r²SCAN+rVV10 run on In4S3 (Pnnm), (010) surface finished: surface energy = 0.38 J/m2